Computed values

r2SCAN predicts that hydrogen at an interstitial site adjacent to hydrogen at an interstitial site in cubic GaSb (charge 0, C1 but nearly Cs symmetry, atom: the other of the defect's two H, with 1 H as neighbours) has a largest wavenumber from the one-atom partial Hessian (rest of the lattice frozen) of 2941 cm^-1, a ν̃_E (intermediate-stiffness axis, all other atoms fixed) of 461 cm^-1 and a lowest vibrational wavenumber from the single-atom partial Hessian (all other atoms frozen) of 395 cm^-1.
r²SCAN ΔSCF on HSE06 geometries gives an O atom (bonded to 1 B at 1.36 Å and 1 Si at 1.70 Å with an angle of 135°; bonded to the added B; 0.2 Å into the Si from the interface) at a Si dangling bond (backed by two Si and one O) with B in place of the Si (charge 0; 0.9 Å into the Si from the interface) in a stack of HfO2-on-silicon system with (001) substrate orientation (remark: atoms' shifts narrowly missed their lab check; one small model of the interface; includes this model's interface dipole) an O 1s binding energy shift relative to the average inside the defect-free amorphous HfO2 of 1.40 eV.
HSE06 on r²SCAN+rVV10 geometries predicts that wurtzite ZnO with Be on 8.33% of the cation sites ((0001) film at -1% biaxial strain, one quasi-random Zn44Be4O48 cell, uniform polarization reversal through the layered hexagonal structure) (remark: not checked against measurements) has a ferroelectric switching barrier of 303.7 meV per formula unit.
HSE06 ΔSCF on r²SCAN+rVV10 geometries gives an N atom (in a molecule with no bond to the surface; bonded to 2 C and Hf; one of 3 alike) of intact adsorbed HfCp(NMe2)3 on β-Si3N4(0001) with 6.0 NH2 and 6.0 NH per nm² (coverage 0.67 per nm²) (remark: not checked against measurements) a core-level shift of N 1s, referenced to N bonded to 2 C and Hf in isolated HfCp(NMe2)3, mean of 3 such atoms of -0.67 eV.
r²SCAN ΔSCF on r²SCAN+rVV10 geometries predicts that a C atom (in C2H3O2; bonded to 2 O and C) of the adsorbed product of the step OH* + AcOH → OAc* + H2O on hydroxylated hexagonal La2O3(0001) surface at a coverage of 10.0 OH nm⁻² (adsorption density 0.83 nm⁻²) (remark: its lab check passed, but had no case like this; one of several forms of this termination; the surface is metastable, as it has a lower form; the product may have lower forms; a little less sure, as it converged slowly) has a binding energy Eb of the carbon 1s level with respect to the vacuum level of the surface without adsorbates (calibrated to one measured line) of 292.58 eV.
RPBE on rescaled r²SCAN geometries gives a freestanding [100]-oriented nanowire, 0.47 nm in diameter, of cubic Al2Pt (Fm-3m) (periodic Al4Pt2 cell of 6 atoms, current parallel to the wire, at 300 K) (remark: not checked against measurements) a conductance in the ballistic limit of 1.97 G₀, a conductance per unit cross-section in the ballistic limit of 0.853 ×10¹⁵ S/m², a ratio of ballistic conductance per cross-sectional area to that of the bulk of 0.949 and an electrical conductivity normalized to the bulk value for the same constant relaxation time of 0.656.
r2SCAN predicts that an O atom (bonded to 3 In and 1 Ga; 2.61 Å from the defect) at an O vacancy holding one H (charge +1; as H on metal; the missing O was bonded to 1 In, 2 Ga and 1 Zn; nearest metals Ga at 1.8 Å, Zn at 1.8 Å, In at 2.2 Å, Ga at 2.9 Å and In at 3.7 Å) in amorphous In-Ga-Zn oxide (In:Ga:Zn = 2:1:1) (remark: such values missed their lab check; a learned potential made the glass; the sign means little, as η is near 1) has a nuclear quadrupole coupling constant C_Q of ¹⁷O of 1.67 MHz and an EFG asymmetry parameter η of 0.90.
RPBE on rescaled r²SCAN geometries gives an extra Ar atom in amorphous Ta2N (in one cell, at the most stable site, with nearby atoms Ta 2.65, Ta 2.84, N 2.88, N 2.89, Ta 2.93, N 3.02, Ta 3.10, Ta 3.13, Ta 3.23 Å away, without zero-point energy) (remark: not checked against measurements; a site's energy may be too low, if the glass itself settled; a most stable site has a host atom moved to another place, and a lower one may have been missed; a learned potential made the glass) a lowest solution energy per atom vs. Ar gas of 3.02 eV.
PBE0-D3(BJ) on r²SCAN+rVV10 geometries predicts that the reaction Hf-O + H2S → Hf-SH + H-O of one molecule with one Hf-O bond in HfSiO4 (amorphous) (one typical site with d(Hf–O) = 2.07 Å, CN(attacked Hf) = 6 O, CN(leaving O) = 1 Si + 2 Hf, angles at O = 100° and 141° to this bond) (remark: the same calculation in r2SCAN+rVV10 missed its lab check on reaction energies; a learned potential made the glass; other bonds change too; the search is unsure in glasses with a metal; the attacked bond doesn't fully break) has an energy change on reaction, starting from the free gas and the gas-free glass (negative when favoured) of 0.62 eV.
r²SCAN + T-matrix and Boltzmann transport predicts that tungsten incorporated on the aluminum sublattice in cubic AlSb (charge state +1, 2 unpaired electrons, free-carrier scattering neglected, defect concentration 1 × 10²⁰ cm⁻³) (remark: this method missed its lab check on dopants that give free carriers; the defect's scattering is probably a little low; leaves out scattering by the defect's spin or reorientation) has a lattice thermal conductivity at room temperature with defect scattering from force-constant changes only of 39.2 W/(m·K).
r²SCAN-D4/SMD//B3LYP-D4 predicts that aqueous-phase acidic hydrolysis of the silicon–nitrogen bond by H3O⁺ in silicon nitride modeled as the SiF3-NHSiH3 cluster (no added explicit water, 1 mol L⁻¹ etchant, associative reaction path) (remark: this method missed its lab check; with so few waters the barrier may be far off; ωB97M-V's Si-N barriers are far below those from measured etch rates) has a ΔG‡(25 °C, largest rise from reactants or any earlier minimum) of 89.7 kJ/mol and a base-10 logarithm of the per-bond Eyring rate in s⁻¹ at 25 °C and an etchant concentration of 1 mol L⁻¹ of -2.9.
r2SCAN gives cubic BP (F-43m) (tensile loading in the [100] direction, uniaxial stress state) a B-P bond length (most elongated bond of this type) under a tensile strain of 0% of 1.964 angstrom, a B-P bond length (most elongated bond of this type) under a tensile strain of 1% of 1.968 angstrom, a B-P bond length (most elongated bond of this type) under a tensile strain of 2.5% of 1.975 angstrom, a B-P bond length (most elongated bond of this type) under a tensile strain of 5% of 1.988 angstrom, a B-P bond length (most elongated bond of this type) under a tensile strain of 7.5% of 2.002 angstrom and a B-P bond length (most elongated bond of this type) under a tensile strain of 10% of 2.018 angstrom.
ωB97X-D3(BJ) predicts that the reactant complex of the gas-phase protolysis HfI4 + H2O2 → Hf(OOH)I3 + HI (singlet) has a scissile Hf–I bond distance of 2.70 angstrom, a Mayer bond order (MBO) of the Hf–I bond cleaved during the reaction of 1.06, a scissile H–O bond distance of 0.98 angstrom, a Mayer bond order (MBO) of the H–O bond cleaved during the reaction of 0.92, a Hf–O separation for the bond created by the reaction of 2.36 angstrom and a MBO of the Hf–O bond that forms in the reaction of 0.34.
RPBE gives an isolated Mo adatom on Al(111) whose top layer contains Ru at a fraction of 1/4 (remark: not checked against measurements; the adatom is only metastable, as it can enter the surface; a lower route may have been missed; a lower site may have been missed; the adatom is metastable, as it's lower once it enters or rearranges the surface; the adatom is partly embedded, or the surface buckles under it; functionals disagree on its spin; the added element's arrangement is assumed) an activation energy for adatom exchange with a surface atom of 0.054 eV.
HISS gives Sc on Hf's site next to interstitial Cu in monoclinic HfO2 (P21/c) (net spin 0 μB at charge 0 and 1 μB at charge -1, in a metastable form at charge 0) (remark: one charge is never the lowest (negative U); such values missed their lab check) an E(q = 0, Req of q = -1) − E(q = 0, Req of q = 0) of 1.38 eV, a dimensionless Huang–Rhys coupling constant S for the defect relaxing in charge state 0 from its charge -1 geometry of 38, an effective phonon energy at charge 0, 0/-1 configuration coordinate of 31 meV and an effective phonon energy at charge -1, 0/-1 configuration coordinate of 29 meV.
BEEF-vdW on rev-vdW-DF2 geometries predicts that an ordered monolayer of the carboxylic acid C7HF5O2 (R-COOH → RCOO* + ½ H2, R = pentafluorophenyl) on bare Ru(0001) (3.97 molecules per nm², 2 per cell) (remark: not checked against measurements) has a per-molecule reaction energy ΔEr (from the uncoated surface and gaseous reactant, ΔEr < 0 favorable) of -1.55 eV and a work function Φ of the uncoated substrate of 5.23 eV.
HSE06 on r²SCAN geometries gives an O atom (bonded to 1 In and 2 Zn; 3.85 Å from the defect) at interstitial H (charge +1; as a hydroxyl; nearest metals Ga at 2.7 Å, Ga at 2.7 Å, In at 2.8 Å, In at 2.8 Å and In at 3.0 Å) in amorphous mixed oxide of indium, gallium and zinc in the atomic proportions 4:1:1 (remark: such values missed their lab check; a learned potential made the glass) a nuclear quadrupole coupling constant C_Q of ¹⁷O of 5.49 MHz.
HSE06 on r²SCAN geometries predicts that cubic SrTiO3 (Pm-3m) with Sb on 12.5% of the Ti sites (2.1×10²¹ cm⁻³) (periodic array of neutral dopants, at the undoped r2SCAN lattice, no spin-orbit coupling) (remark: not checked against measurements; forms that distort the whole host were lower) has an electron–dopant coupling strength (RMS matrix element × cell volume, Δk = 0.80 Å⁻¹, 0.09 eV from the CB edge) of 110 eV Å³.
LAK on r²SCAN geometries gives an O atom (bonded to 3 In; to 4 In without the defect; 3.32 Å from the defect) at interstitial H (charge -1; as a hydroxyl; nearest metals In at 2.6 Å, In at 3.0 Å, In at 3.0 Å, In at 3.3 Å and In at 3.3 Å) in amorphous In-Zn oxide (In:Zn = 5:1) (remark: such values missed their lab check; a learned potential made the glass; the structure isn't a minimum in HSE06; it may ionize in a larger cell; metals trap two of the electrons, and in HSE06 such forms are almost never as stable as charge +1; includes a lasting rearrangement of the glass) a nuclear quadrupole coupling constant C_Q of ¹⁷O of -2.18 MHz.
r2SCAN gives an O atom (bonded to 3 Ga; 2.42 Å from the defect) at an O vacancy (charge +2; the missing O was bonded to 3 Ga; nearest metals Ga at 2.1 Å, Ga at 2.1 Å, Ga at 2.2 Å, Ga at 3.1 Å and Ga at 3.1 Å) in a-Ga2O3 (remark: such values missed their lab check; a learned potential made the glass; the sign means little, as η is near 1) a nuclear quadrupole coupling constant C_Q of ¹⁷O of 5.09 MHz and an EFG asymmetry parameter η of 0.94.
r²SCAN+rVV10 predicts that a Cl atom (in Cl3Zr; bonded to Zr; one of 3 alike) of reacted ZrCl4 (split into Cl3FZr (with F from the slab, on F) and Cl (on Si)) on Si(111), with one F on each top Si atom (coverage 0.87 per nm²) (remark: an idealized termination; other products may be lower) has a bond length d(Cl-Zr) of 2.33 angstrom and a height above the topmost non-hydrogen atom of the adsorbate-free surface of 2.5 angstrom.
HSE06 ΔSCF on r²SCAN geometries predicts that an In atom (with a share of the trapped electrons; neighbours O at 2.16, 2.17, 2.30 and 2.36 Å; nearest metal Ga at 2.66 Å; 4.73 Å from the defect) at an O vacancy holding one H (charge -1; as H on metal; the missing O was bonded to 2 In and 1 Ga; nearest metals In at 2.0 Å, Ga at 2.2 Å, In at 2.3 Å, In at 3.4 Å and Ga at 3.6 Å) in amorphous mixed oxide of indium, gallium and zinc in the atomic proportions 3:1:1 (remark: not checked against measurements; a learned potential made the glass; metals trap two of the electrons, and in HSE06 such forms are almost never as stable as charge +1; without the cell's charged background, about 0.2 eV higher per unit of positive charge) has an In 3d core-level binding energy shift relative to the In average in the defect-free film of -0.18 eV.
non-spin-polarized r²SCAN+rVV10//rev-vdW-DF2 in VASP predicts that the reaction CHNH* → HCN* + H* on RuAl(110) (remark: the same calculation in rev-vdW-DF2 missed its lab check; these minima needn't be the lowest) has a ΔE‡_fwd relative to the local minimum adjoining the TS on the reactant side of 1.243 eV and a reverse Ea from the product-side minimum next to the TS of 1.563 eV.
r2SCAN gives an O atom (bonded to 2 In and 2 Zn; 3.74 Å from the defect) at interstitial H (charge -1; as a hydroxyl; nearest metals Zn at 2.4 Å, Ga at 2.5 Å, Ga at 2.5 Å, Ga at 2.6 Å and Zn at 3.3 Å) in amorphous mixed oxide of indium, gallium and zinc in the atomic proportions 2:1:3 (remark: not checked against measurements; a learned potential made the glass; metals trap two of the electrons, and in HSE06 such forms are almost never as stable as charge +1; includes a lasting rearrangement of the glass; without the cell's charged background, about 0.2 eV higher per unit of positive charge; with the core hole its sign may differ) an O 1s BE shift (initial state only) vs. mean O BE of the defect-free film of 0.07 eV and a defect-induced initial-state shift in the O 1s binding energy of the same atom of 0.09 eV.
r²SCAN-D4//ωB97X-D3(BJ) gives gaseous In(OH)(Me-amd)2 (name: bis(N,N'-dimethylacetamidinato)(hydroxo)indium) (remark: not checked against measurements) a vertical IP of 6.85 eV, an adiabatic IP of 6.79 eV, an adiabatic electron affinity (AEA) for forming the rearranged anion of 0.20 eV and an anion VDE (rearranged anion structure) of 2.37 eV.
HSE06 predicts that a gallium vacancy adjacent to tin incorporated on the gallium sublattice in zinc-blende AsGa (F-43m) (charge 0, spin 1, about Cs symmetry, nucleus: As with 3 Ga at 2.44 to 2.46 Å, 3.71 Å from the atom with the most spin, mean of 2 alike) (remark: probably depends on the cell's size) has a net unpaired spin inside the atomic Voronoi polyhedron of 0.337 electrons, a s-orbital spin population in the atom's PAW sphere of 0.020 electrons and a l = 1 component of the spin population in the atom's PAW sphere of 0.172 electrons.
ωB97M-V/SMD//B3LYP-D4 gives the aqueous cleavage of the Si-N bond of Si(NHSiH3)(OH)2-NHSiH3 (a cluster model of silicon nitride) by two HF (3 further explicit waters, etchant at 1 mol/L, its parts already together, associative path) (remark: this method missed its lab check) a Gibbs free energy of association of the separated reactants into the reactant complex at 25 °C of 18.0 kJ/mol, a Gibbs energy of activation Δ‡G for TS1 measured from the isolated reactants (formation of the Si-F bond, 25 °C) of 43.5 kJ/mol, a ΔG(INT1, adduct) at 25 °C relative to separated reactants of -6.8 kJ/mol, a Gibbs free energy change from the separated reactants to the second intermediate, an adduct, at 25 °C of -8.3 kJ/mol, a ΔG of TS2 vs. separated reactants (Si–N cleavage, 25 °C) of -3.3 kJ/mol and a Gibbs free energy of the product complex relative to the separated reactants at 25 °C of -43.7 kJ/mol.
r²SCAN with half a core hole gives an O atom (neighbours Ga at 1.81 Å (which has 4 O), Ga at 1.87 Å (4 O), Ga at 1.92 Å (5 O)) in amorphous gallium-zinc oxide (2:1 Ga:Zn) (defect-free quenched configuration #7, spectral broadening 1 eV, measured ZnO peak used as the energy calibration standard) (remark: such values missed their lab check; a learned potential made the glass) an oxygen K-edge photoabsorption onset (defined by σ reaching 0.25 Mb) of 532.79 eV, a center of mass of the O K-edge XAS spectrum between 528 and 548 eV of 539.73 eV, an O K-edge XAS peak position (1st of 4 peaks) of 535.9 eV, an O K-edge XAS peak position (peak 2 of 4) of 538.3 eV, an O K-edge XANES peak position (peak 3 of 4) of 540.5 eV and an O K-edge NEXAFS peak position (4th of 4) of 542.6 eV.
HSE06 gives yttrium incorporated on the titanium sublattice adjacent to aluminum incorporated on the titanium sublattice in anatase O2Ti (I4_1/amd) (charge -1, spin 1/2, about Cs symmetry, nucleus: Y with 6 O at 2.12 to 2.34 Å, part of the defect, 2.34 Å from the atom with the most spin) (remark: this charge is never the stable one; the isotropic part lacks core polarization) an yttrium-89 principal hyperfine coupling closest to zero of 4.02 MHz, an yttrium-89 principal hyperfine coupling of intermediate magnitude of 5.23 MHz and a largest-magnitude principal value of the ⁸⁹Y hyperfine tensor of 5.85 MHz.
PBEsol ΔSCF on HSE06 geometries predicts that an O atom (bonded to 3 Hf at 2.02 to 2.29 Å; 2.5 Å from the defect's centre; 4.5 Å into the amorphous HfO2 from the SiO2/HfO2 interface nearest the channel's lower face) at an O vacancy (charge 0; 4.8 Å into the amorphous HfO2 from the SiO2/HfO2 interface nearest the channel's upper face) in a stack of HfO2/SiO2 on a (110)-oriented silicon substrate (remark: atoms' shifts narrowly missed their lab check; one small model of the interface) has a XPS binding-energy shift of O 1s from the same atom's defect-free value of 0.17 eV, an initial-state contribution to the O 1s core-level shift relative to the same atom without the defect of 0.29 eV and a final-state (screening) contribution to the O 1s binding energy shift relative to the same atom in the defect-free structure of -0.12 eV.
r2SCAN gives cobalt interstitial in amorphous Al3O3N (charge state +1, ground-state site in each structural model, averaged over models) (remark: a learned potential made the glass) a Bader charge of Co of 0.66 e and a net magnetic moment (spin) of 2 μB.
r²SCAN+rVV10 gives bismuth incorporated on the germanium sublattice in alpha-GeSe (Pnma) a minimum Bi–Se interatomic distance in charge state +1 of 2.73 angstrom, a Bi off-site displacement, q = +1 of 0.18 angstrom, a minimum Bi–Se interatomic distance in charge state -1 of 2.79 angstrom and a Bi off-site displacement, q = -1 of 0.86 angstrom.